DFT results

At the r²SCAN level, a (100) film of HfSi (about 10 Å thick, with Pt for the outermost Hf) shows an electronic density of states near the Fermi level (within about 0.2 eV) of 0.423 states/eV per atom.
According to GGA-PBEsol, the (001) surface of CN<sub>4</sub>Ti<sub>4</sub>V (Immm) (film thickness 7.4 Å) has an electronic density of states near the Fermi level (within about 0.2 eV) of 0.589 states/eV per atom.
According to GGA-PBEsol, AlCo<sub>2</sub>Fe (P4/mmm) (remark: doubtful) has an electronic density of states near the Fermi level (within about 0.2 eV) of 0.294 states/eV per atom and a spin polarization around the Fermi energy of 38.05 %.
According to DFT-LDA, the (101) surface of ThCr2Si2-type As<sub>2</sub>BaRh<sub>2</sub> (I4/mmm) (film thickness 3.8 Å) has an electronic density of states near the Fermi level (within about 0.2 eV) of 1.145 states/eV per atom.
According to DFT-LDA, a freestanding sheet of B<sub>2</sub>CTe (R3m) (1L) has an electronic density of states near the Fermi level (within about 0.2 eV) of 0.168 states/eV per atom.
According to r²SCAN, GeSiW (I4mm) has an electronic density of states near the Fermi level (within about 0.2 eV) of 0.102 states/eV per atom.
At the PBE+rVV10L level, a freestanding sheet of β-MoTe<sub>2</sub> (2-layer slab) shows an electronic density of states near the Fermi level (within about 0.2 eV) of 0.320 states/eV per atom.
At the GGA-PBEsol level, the (010) surface of S phase (Al<sub>2</sub>CuMg) (film thickness 13.8 Å) (remark: doubtful) shows an electronic density of states near the Fermi level (within about 0.2 eV) of 0.371 states/eV per atom.
According to GGA-PBEsol, the (10-10) surface of HfTa2C3 (P-3m1) (8.3 Å film) has an electronic density of states near the Fermi level (within about 0.2 eV) of 0.356 states/eV per atom.
According to GGA-PBE, the (010) surface of alpha-ZrSi (Pnma) (3.8 Å film) has an electronic density of states near the Fermi level (within about 0.2 eV) of 0.620 states/eV per atom.
At the PBE+SOC level, the (100) surface of tetragonal H<sub>2</sub>Hf (film thickness 8.7 Å) shows an electronic density of states near the Fermi level (within about 0.2 eV) of 0.359 states/eV per atom.
According to r²SCAN, the (010) surface of Mo<sub>3</sub>N<sub>2</sub>Ti (Imm2) (film thickness 6.3 Å) has an electronic density of states near the Fermi level (within about 0.2 eV) of 0.586 states/eV per atom.
According to optB86b-vdW, the (110) surface of OPaS (F-43m) (film thickness 10.5 Å) has an electronic density of states near the Fermi level (within about 0.2 eV) of 2.044 states/eV per atom.
At the r²SCAN level, the (110) surface of B<sub>2</sub>C<sub>3</sub>Th<sub>3</sub> (P2/m) (film thickness 10.4 Å) shows an electronic density of states near the Fermi level (within about 0.2 eV) of 0.299 states/eV per atom.
According to revPBE, the (110) surface of Fe (Fm-3m) (film thickness 8.4 Å) (remark: doubtful) has an electronic density of states near the Fermi level (within about 0.2 eV) of 1.953 states/eV per atom.
According to DFT-LDA, the (111) surface of Nb (Im-3m) (8.6 Å film) has an electronic density of states near the Fermi level (within about 0.2 eV) of 1.272 states/eV per atom.
At the r²SCAN level, RuVO4 (Cmmm) shows an electronic density of states near the Fermi level (within about 0.2 eV) of 0.516 states/eV per atom.
At the GGA-PBEsol level, a (001)-oriented slab of MnSe (approximately 8 Å thick) (remark: not the ground state) shows an electronic density of states near the Fermi level (within about 0.2 eV) of 0.398 states/eV per atom, a spin polarization around the Fermi energy of -14.65 % and a largest local spin magnetic moment μ<sub>spin</sub> of 4.172 μ_B.
According to GGA-PBE, the (001) surface of Ni3Al4 (C2/m) (13.7 Å film) has an electronic density of states near the Fermi level (within about 0.2 eV) of 0.516 states/eV per atom.
According to GGA-PBEsol, a (111)-oriented slab of Ir<sub>3</sub>Zr (~9 Å thick, outermost Ir replaced by Ru) has an electronic density of states near the Fermi level (within about 0.2 eV) of 1.225 states/eV per atom and a largest local spin magnetic moment μ<sub>spin</sub> of 0.000 μ_B.
According to PW91, the (110) surface of L21 InMnNi<sub>2</sub> (film thickness 8.6 Å) has an electronic density of states near the Fermi level (within about 0.2 eV) of 0.661 states/eV per atom, a spin polarization around the Fermi energy of -24.25 % and a largest local spin magnetic moment μ<sub>spin</sub> of 3.743 μ_B.
According to r²SCAN, a freestanding sheet of MoNbSe<sub>4</sub> (Pmmn) (1L) has an electronic density of states near the Fermi level (within about 0.2 eV) of 0.613 states/eV per atom.
According to GGA-PBE, the (001) surface of alpha-HgNa (film thickness 10.7 Å) has an electronic density of states near the Fermi level (within about 0.2 eV) of 0.368 states/eV per atom.
According to r²SCAN, the (110) surface of CoGe<sub>3</sub>Pd<sub>2</sub>Ti<sub>3</sub> (Amm2) (film thickness 7.1 Å) has an electronic density of states near the Fermi level (within about 0.2 eV) of 0.618 states/eV per atom.
At the WC level, the (010) surface of NbW (Cmme) (6.9 Å film) shows an electronic density of states near the Fermi level (within about 0.2 eV) of 1.004 states/eV per atom.
According to DFT-LDA, the (0001) surface of hcp Au (P63/mmc) (12.2 Å film) has an electronic density of states near the Fermi level (within about 0.2 eV) of 0.324 states/eV per atom.
At the rVV10 level, a freestanding sheet of Se<sub>4</sub>SnTi (Pmn2<sub>1</sub>) (4-layer slab) shows an electronic density of states near the Fermi level (within about 0.2 eV) of 0.326 states/eV per atom.
According to r²SCAN, the (010) surface of NiAg2Cu2Al5 (Cm) (6.1 Å film) (remark: doubtful) has an electronic density of states near the Fermi level (within about 0.2 eV) of 0.387 states/eV per atom.
According to r²SCAN, a (0001)-oriented slab of HfTi<sub>3</sub> (~9 Å thick, outermost Hf replaced by Zr) has an electronic density of states near the Fermi level (within about 0.2 eV) of 1.458 states/eV per atom.
According to PW91, the (100) surface of ThCr2Si2-type BaPd2As2 (I4/mmm) (9.0 Å film) (remark: doubtful) has an electronic density of states near the Fermi level (within about 0.2 eV) of 0.451 states/eV per atom.
According to r²SCAN, the (111) surface of L12 Al<sub>3</sub>Ce (film thickness 5.0 Å) (remark: doubtful) has an electronic density of states near the Fermi level (within about 0.2 eV) of 2.317 states/eV per atom.
According to GGA-PBE, PdNiSi2 (P21) has an electronic density of states near the Fermi level (within about 0.2 eV) of 0.312 states/eV per atom.